DFT results

Task: estimate the r2SCAN+rVV10 result for ScGaAlN3 (P3m1).
Answer: conduction-band effective mass 0.50 m₀

Q: What does DFT-PBEsol give for CsSnP (P4/nmm) (remark: doubtful)?
A: The conduction-band effective mass is 0.61 m₀.

Q: What does DFT-PBE give for GaAlN2 (P3m1) (on the lattice of InAlN2)?
A: The conduction-band effective mass is 0.16 m₀.

Q: What does GLLB-SC give for CdPbSe2 (P-4m2)?
A: The conduction-band effective mass is 0.33 m₀.

Task: estimate the LDA (VWN) result for AlH3 (R-3c).
Answer: conduction-band effective mass 0.31 m₀

Task: estimate the DFT (LDA) result for CsBr (Fm-3m) (on the lattice of CsI).
Answer: conduction-band effective mass 0.39 m₀

Q: What does r2SCAN+D3(BJ) give for InAlN2 (Pmc21)?
A: The conduction-band effective mass is 0.20 m₀.

Task: estimate the DFT (LDA) result for SiGeO4 (Cmmm).
Answer: conduction-band effective mass 0.35 m₀

Q: What does DFT-PBEsol give for In2GaN3 (Immm)?
A: The conduction-band effective mass is 0.09 m₀.

Task: estimate the DFT (LDA) result for B2NP (P-4m2) (-0.5% biaxial strain in the (001) plane) (remark: doubtful).
Answer: conduction-band effective mass 0.32 m₀

Task: estimate the PBE+D4 result for zinc blende BAs (+1% biaxial strain in the (001) plane).
Answer: conduction-band effective mass 0.30 m₀

Q: What does mBJ give for spinel Mg2SiO4?
A: The conduction-band effective mass is 0.44 m₀.

Q: What does GLLB-SC give for zinc-blende InP (F-43m) (at 3 GPa)?
A: The conduction-band effective mass is 0.10 m₀.
In experiments on InP (F-43m) at ambient pressure, the electron mass is 0.078 m_e (Γ valley).

Q: What does GFN1-xTB (tight binding) give for anatase TiO2 (I41/amd) (at 5 GPa) (remark: doubtful)?
A: The conduction-band effective mass is 0.98 m₀.
In the lab, TiO2 (anatase, I41/amd) at ambient pressure shows an electron mass of 1 m_e (single crystal).

Task: estimate the DFT-PBEsol result for Al3AsSb2 (P3m1) (+3% uniaxial strain along [0001], other dimensions held) (remark: doubtful: the gap is so narrow that the bands may be inverted).
Answer: conduction-band effective mass 0.07 m₀

Q: What does DFT (LDA) give for Zn2SeTe (P-4m2) (+3% uniaxial strain along [001])?
A: The conduction-band effective mass is 0.08 m₀.